Computed values

| Formula | Theory | Remark | Result |
|---|---|---|---|
| Ni-rich antiphase boundary on (1 1 1) with displacement vector 1/2[1 0 0] in fluorite NiSi2 | DFT-r2SCAN | - | largest interstitial void radius (void center to nearest nucleus) 2.33 Å |
| Σ49 (853)[-111] symmetric tilt grain boundary in diamond-cubic Si | DFT-r2SCAN | a lower structure may exist; may depend on the cell's size | largest interstitial void radius, measured to the nearest nucleus 2.84 Å |
| Σ3 (11-1)/(-1-15) ATGB with a [1-10] tilt axis in bcc-Ta | DFT-r2SCAN | - | largest interstitial void radius, measured to the nearest nucleus 2.01 Å |
| Σ31 (7-32)[11-2] symmetric tilt grain boundary in fcc Ir | DFT-r2SCAN | - | largest interstitial void radius, measured to the nearest nucleus 2.25 Å |
| Σ13[001](320) symmetrical tilt grain boundary in body-centered cubic tungsten | DFT-r2SCAN | - | largest interstitial void radius, measured to the nearest nucleus 2.07 Å |
| Σ13 (111) twist grain boundary in fcc Cu | DFT-r2SCAN | - | largest interstitial void radius, measured to the nearest nucleus 1.81 Å |
| Σ25 (430)[001] symmetric tilt grain boundary in rock-salt ZrN | DFT-r2SCAN | may depend on the cell's size | largest interstitial void radius, measured to the nearest nucleus 2.32 Å |
| asymmetric 21.8° tilt grain boundary about [0001], (5 -8 3 0)/(1 -1 0 0) in hcp Ru | DFT-r2SCAN | - | largest interstitial void radius (void center to nearest nucleus) 2.08 Å |
| the asymmetric 61.9° grain boundary (1 -5 5)/(-7 -1 1) (Σ17) in CsCl-type RhAl | DFT-r2SCAN | - | largest interstitial void radius (void center to nearest nucleus) 2.06 Å |
| Σ3 (110) twist grain boundary in bcc Nb | DFT-r2SCAN | - | largest interstitial void radius, measured to the nearest nucleus 1.94 Å |
| the Σ7 (21-30)[0001] symmetric tilt grain boundary in hcp Os | DFT-r2SCAN | - | largest interstitial void radius, measured to the nearest nucleus 2.11 Å |
| asymmetric 35.4° grain boundary (1 -4 1)/(-11 -4 5) (Σ27) in fcc Ag | DFT-r2SCAN | - | largest interstitial void radius (void center to nearest nucleus) 2.30 Å |